Compound; Space group; Case; Method; Calculated smallest direct gap [eV]; lab value
AlGaPAs; Pmm2, #25; -0.5% biaxial strain in the (001) plane; DFT (LDA); 1.400; -
tetragonal perovskite TiBaO3; -; -0.5% uniaxial strain along [001]; RPBE; 2.261; unstrained TiBaO3 (tetragonal, P4mm): smallest direct gap 3.05 eV (single crystal, 298 K, from k^2 extrapolation, optical absorption edge)
NaMgF3; Pnma; +1.5% uniaxial strain along [100]; DFT-PBE; 6.996; -
GaIn5P6; P3m1, #156; -1.5% uniaxial strain along [0001]; PBE+D4; 0.533; -
Ti2ZrBa3O9; Pmm2, #25; at 6 GPa; r²SCAN+rVV10; 2.898; -
cubic K2TeCl6; -; at 4 GPa; DFT-PBEsol; 2.481; -
MgPbSSe; P6_3mc, #186; -; HSE06@PBE; 2.538; -
SnHfO4; I4_1/a, #88; -; rSCAN; 3.754; -